Simulation summary

At the r2SCAN meta-GGA level, VIrPt2 (P4/mmm) shows a V/N of 14.4 Å3/atom. According to r²SCAN+rVV10, BrEuHO (R3m, rhombohedral) has a V/N of 19.1 Å3/atom. At the HSE06 hybrid DFT level, Rb3ScNb2O8 (P-3m1) shows a calculated minimum direct band gap of 5.74 eV. At the r2SCAN meta-GGA level, Cs2Mn3Te4 (Ibam) shows a net magnetization of 0.00 μ_B/atom. According to r2SCAN meta-GGA, stannite-type Cu₂MgS₄Sn has an ion-clamped dielectric constant (r²SCAN) of 7.74. According to HSE06 hybrid DFT, CsMnF4 (P4/n) has a calculated minimum direct band gap of 3.62 eV. At the r2SCAN meta-GGA level, AsCeTe (Pnma, orthorhombic) shows a D_calc of 6.77 g cm⁻³, a ΔE vs. competing phases of -47 meV/atom, a cohesive energy Ec of 4.46 eV per atom and a density of states at the Fermi energy of 0.07 per eV per atom. According to PBE with spin-orbit coupling, by independent particles and with the shift to HSE06's gap, at long wavelengths, BiNaO₂ (C2/c, monoclinic) (gap: HSE06, wavelength: 589, thickness: 500) has an independent-particle refractive index with SOC in the long-wavelength limit of 2.32 and an independent-particle birefringence in the long-wavelength limit including SOC of 0.188.